Calculated properties

## Ta2C (P-3m1), Mo(i) diffusion
HSE06 on r2SCAN geometries results
remark: not checked against measurements; a hybrid on so coarse a k-mesh is unreliable in a metal
migration barrier within the (001) plane: 3.14 eV

## B in place of Al paired with Sc in place of Al at the 180° domain wall on (21-30) in wurtzite AlN, an IDB* with a kink every 2½ cells, whose step moves those kinks, charge 0, defect at (0.333, 0.667, 0) and (-0.333, 0.333, -0.5) of the non-polar parent's cell, one defect per 82 Å² of wall
r2SCAN+rVV10 results
shortest B bond length at the most stable site at the domain wall: 1.57 angstrom
Bader charge of B at its most stable site at the domain wall: 2.20 e
shortest Sc bond length at the most stable site at the domain wall: 2.03 angstrom
Bader charge of Sc at its most stable site at the domain wall: 1.89 e
shortest bond length of B in the energetically favored domain: 1.59 angstrom
q_Bader(B) in the preferred domain: 2.18 e

## interstitial H near the interface of SiO2 on Si(110), 2.2 Å into the Si from interface 1, bonded to 2 Si at charge +1, bonded to 1 Si at charge -1
r²SCAN results
remark: one site in one model; shallow levels aren't counted
most stable defect charge state with the Fermi energy at the top of the silicon valence band: 1 e
stable charge state with the Fermi level at the conduction band minimum of Si: -1 e

## a-InGaZnO4, O atom (bonded to 1 In, 1 Ga and 2 Zn; 3.30 Å from the defect) at an O vacancy (charge +2; the missing O was bonded to 3 In and 1 Ga; nearest metals In at 2.2 Å, Ga at 2.4 Å, In at 2.4 Å, In at 2.6 Å and Ga at 3.4 Å)
HSE06 on r2SCAN geometries results
remark: such values missed their lab check; a learned potential made the glass
¹⁷O quadrupole coupling constant (C_Q): -3.55 MHz

## polar orthorhombic ZrO2 (space group 29) with cation-site Ba at 6.25% and compensating O vacancies on 3.12% of the O sublattice, (001) layer strained biaxially by 0%, random alloy modelled by a single Zr30Ba2O62 SQS, no domain walls, long axis as 1 and polarization direction as 3, fluorite taken as the nonpolar reference
DFT-LDA results
remark: not checked against measurements
piezoelectric charge constant d33,f of a clamped film, perpendicular to the film plane: -6.18 pm/V

## 0°-aligned MoSe2/MoSe2 bilayer with both layers on AbA sites, with -4% biaxial strain applied, stacking notation starts at the bottom, capitals mark anions
DFT-LDA results
remark: not checked against measurements
energy relative to AbA BcB stacking: 60.04 meV per unit cell
d_int (distance between the layers' facing atomic planes): 3.822 angstrom

## amorphous MgSiO3, reaction Si-O + HF → Si-F + H-O of one molecule with one Si-O bond, mean over 3 typical bonds
r2SCAN on r2SCAN+rVV10 geometries results
remark: barely checked against measurements; a learned potential made the glass; probably about 0.2 eV too low, to judge by coupled cluster on molecules; the search is unsure in glasses with a metal; many such bonds gave no path; at some sites the attacked bond doesn't fully break; at some sites a higher saddle may lie on the way; at some sites it includes the molecule's move from another atom, where it may react more easily
activation barrier ΔE‡ referenced to the molecule's most stable precursor state at the bond: 1.41 eV

## short-circuited W(110)/Hf0.5Zr0.5O2(001)/W(110) capacitor with a polar Pca2_1 film, 8 cation planes thick, ordered alloy, bcc W strained to fit the film, abrupt single-domain model, polarization counted from cubic fluorite, with 1 O added for each outermost cation at its top interface
RPBE on r2SCAN+rVV10 geometries results
remark: not checked against measurements; such voltages were far off in lab checks, mostly with the wrong sign
internal bias voltage at zero displacement field (top minus bottom electron barrier height): 0.05 V

## Si on Ru's site in a stack of amorphous HfO2 between Ru(0001) electrodes, topmost electrode plane facing the oxide at interface 1, 1 Hf + 9 Ru ligands, Ns = 10.5×10¹³ cm⁻²
GGA-PBEsol results
remark: one site in one model
Bader charge on Si: 0.14 e

## O at the (10-11)[1-210] symmetric tilt grain boundary in hcp Ru, interstitial, 2.53 solute atoms per nm²
r2SCAN + Landauer transport results
remark: this method missed its lab check on pure metals' clean boundaries; may not be converged
solute contribution to the specific grain boundary resistance: 0.229 fΩ m²
AR: 0.514 fΩ m²
mean electron reflection probability: 45.5 %
conductance per area from the Landauer formula: 0.8857 ×10¹⁵ S/m²

## O at the Σ11 (113)[1-10] symmetric tilt grain boundary in fcc Rh, 1.19 solute atoms per nm²
r²SCAN results
remark: this method missed its lab check
strongest-binding-site segregation energy, relative to the most stable site in bulk Rh (negative if bound): -0.64 eV

## the reaction C2H2* → CHC* + H* on Al-terminated Al3Ta(110)
harmonic transition-state theory on r2SCAN+rVV10//rev-vdW-DF2 results
remark: the same calculation in rev-vdW-DF2 missed its lab check on barriers
log10(kf/s⁻¹) at 200 °C: 1.2
log10(kf/s⁻¹) at 300 °C: 3.3
log10(kf/s⁻¹) at 400 °C: 4.8
log₁₀(k_−1/s⁻¹), reverse step, per site with θ = 1 for each reacting adsorbate, T = 300 °C: 7.4
log10 γ at 300 °C, γ = reaction probability per gas-surface collision: 0.0